{"formula": "TiTaNbN3", "sg": "I4mm, no. 107", "case": "using the TiTaNbC3 cell parameters", "xc": "PBEsol", "ρλ along the c-axis [10⁻¹⁶ Ω m²]": 6.504}
{"formula": "TiAgAl2", "sg": "R3m, no. 160", "case": "using the TiCuAl2 cell parameters", "xc": "PBE", "ρλ along the c-axis [10⁻¹⁶ Ω m²]": 28.54}
{"formula": "LaPd2Si2", "sg": "I4/mmm, no. 139", "xc": "PBE", "ρλ along the c-axis [10⁻¹⁶ Ω m²]": 8.570}
{"formula": "TaSnSe4", "sg": "P-6m2, no. 187", "xc": "PBE+D3(BJ)", "ρλ along the c-axis [10⁻¹⁶ Ω m²]": 46.45}
{"formula": "Li2Ga", "sg": "P6_3/mmc, no. 194", "xc": "PBE", "ρλ along the c-axis [10⁻¹⁶ Ω m²]": 9.264}
{"formula": "LaIrPb3", "sg": "I4mm", "xc": "PBE", "ρλ along the c-axis [10⁻¹⁶ Ω m²]": 30.21}
{"formula": "VZr2CN2", "sg": "P3m1, no. 156", "xc": "PBE", "ρλ along the c-axis [10⁻¹⁶ Ω m²]": 17.89}
{"formula": "ZrWMoC2", "sg": "R3m", "xc": "PBE", "ρλ along the c-axis [10⁻¹⁶ Ω m²]": 10.51}
{"formula": "YAl2Ge2", "sg": "P-3m1", "xc": "PBE", "ρλ along the c-axis [10⁻¹⁶ Ω m²]": 84.84}
{"formula": "hcp Cd", "sg": "P6_3/mmc, no. 194", "xc": "LDA", "ρλ along the c-axis [10⁻¹⁶ Ω m²]": 10.58}
{"formula": "LaNi2P2", "sg": "I4/mmm, no. 139", "case": "using the LaNi2Ge2 cell parameters", "xc": "PBE", "ρλ along the c-axis [10⁻¹⁶ Ω m²]": 11.85}
{"formula": "AgNiAl2", "sg": "P-6m2, no. 187", "xc": "PBE", "ρλ along the c-axis [10⁻¹⁶ Ω m²]": 9.838}